reaction Ti(CH3CH(CH3)O)3* → Ti(CH3CH(CH3)O)2* + CH3CH(CH3)O* on N/Ti-terminated TiN(100) / RPBE//rev-vdW-DF2 (remark: this method puts whole depositions too far uphill) / surface reaction energy ΔE, each adsorbate in its own cell 0.86 eV